r²SCAN ΔSCF run on amorphous Ga-Zn mixed oxide with a molar Ga-to-Zn ratio of 2:1, Ga atom (neighbours O at 1.89, 1.91, 1.92, 1.99 and 2.10 Å; nearest metal Zn at 2.73 Å; 3.94 Å from the defect) at an O vacancy (charge +2; the missing O was bonded to 2 Ga and 1 Zn; nearest metals Ga at 1.9 Å, Ga at 2.0 Å, Zn at 2.0 Å, Zn at 3.2 Å and Ga at 3.3 Å) (remark: not checked against measurements; a learned potential made the glass; includes a lasting rearrangement of the glass; without the cell's charged background, about 0.2 eV higher per unit of positive charge) finished: Ga 2p core-level shift (CLS) from the mean Ga binding energy in the pristine film = 0.15 eV
r²SCAN run on VSi2 (P6_222, No. 180), free-standing (0001) nanofilm (thickness 1.9 nm), 9-atomic-layer-thick film (remark: magnetic here, unlike the bulk, perhaps spuriously) finished: optimized spacing between layers 1 and 2, counted from the top surface = 2.125 Å, optimized spacing between layers 2 and 3, counted from the top surface = 2.113 Å, optimized spacing between layers 3 and 4, counted from the top surface = 2.112 Å
LAK run on Pd2In (Pnma) (remark: not checked against measurements) finished: ballistic conductance per unit area across the (111) plane = 0.605 ×10¹⁵ S/m², orientation-averaged ballistic conductance per unit area = 0.595 ×10¹⁵ S/m²
PBEsol on r²SCAN geometries run on RhSi (Pnma), dissolved Mn, rich limits set by the pure elements or spontaneous vacancies, ignoring other compounds (remark: not checked against measurements) finished: activation energy for interstitial diffusion at equilibrium under Rh-rich conditions, referenced to the most stable site = 2.92 eV, activation energy for interstitial diffusion at equilibrium under Si-rich conditions, referenced to the most stable site = 4.36 eV